Simulation summary

SCAN+rVV10 gives Y2ScAg3S6 (P31m) a formation enthalpy of -1.54 eV/atom. TASK predicts that a neutral Co(Rh) center in RhCo₃N (Pm3̄m, no. 221) (40-atom simulation cell) has a N(E) within ~0.4 eV of E_F of 0.828 states/eV per atom, a spin polarization around the Fermi energy of -87.66 %, a M_tot per cell of 54.56 μB and a maximum site-projected spin moment of 2.021 μB. PET-MAD-S 1.6 (machine-learned potential) gives a La(Y) center in CaYPd₅Si₂ (P4/mmm, no. 123) (1-in-4 replacement) a substitutional energy of 0.10 eV. hybrid DFT (HSE06) predicts that the (110) surface of Co4NiIn5 (P4/mmm) (6.5 Å film) has a N(E) within ~0.2 eV of E_F of 0.199 states/eV per atom, a spin polarization around the Fermi energy of 24.25 % and a maximum site-projected spin moment of 1.892 μB. DFT (LDA) gives RuRhCoAl (P3m1, no. 156) a N(E) within ~0.2 eV of E_F of 1.063 states/eV per atom, a mean Fermi speed of 2.511 10⁵ m/s, a spin polarization around the Fermi energy of -20.71 % and a maximum site-projected spin moment of 1.629 μB. DFT (PBEsol) predicts that the (010) surface of Sc6Ir5Pt (Cmmm) (6.6 Å film) has a workfunction of 4.28 eV. mBEEF gives As substituting for Si in V3C2Si (P63/mmc) (1 in 8) (remark: doubtful: it includes the strain energy of another functional's geometry) a substitutional energy of 0.21 eV. rVV10 predicts that a 2D sheet of ErHCl (R3̄m, no. 166) (2 layers thick) has a N(E) within ~0.2 eV of E_F of 2.435 states/eV per atom, a spin polarization around the Fermi energy of -93.78 % and a maximum site-projected spin moment of 2.540 μB. r²SCAN+rVV10 predicts that the (100) face of NiZrGeAs (P4/nmm, no. 129) (3.7 Å slab) has a surface energy γ of 1.60 J m-2. DFT (r2SCAN) gives La2Pt2Pd4B (I4/mmm) a cell length a of 6.077 Å and a cell length c of 8.549 Å. DFT (PBEsol) predicts that Ba₄SnTe₃S₁₂ (Pm, no. 6) has a V/N of 26.0 Å^3/atom. DFT (r2SCAN) gives a neutral Na(Tl) center in Na₂LiTlCl₆ (R3, no. 146) (relative to the pure elements, supercell of 40 atoms) an E_form of 1.44 eV. TASK gives a Ru(Bi) center in monoclinic Ba₂BiTaO₆ (1-in-4 replacement) a M_tot per cell of 0.996 μB and a maximum site-projected spin moment of 0.807 μB. r²SCAN+SOC predicts that a neutral V(Ga) center (4-fold site) in CaAg₂Ga₂ (P4/nmm, no. 129) (30-atom simulation cell) has a N(E) within ~0.4 eV of E_F of 0.443 states/eV per atom. DFT (PBEsol) predicts that Ni substituting for Pt in RhPtAg (P4/nmm) (25% Ni) has a N(E) within ~0.4 eV of E_F of 1.011 states/eV per atom. DFT (LDA) predicts that a film, in (100) orientation, of MoAl (slab thickness of about 8 Å) has a workfunction of 4.36 eV.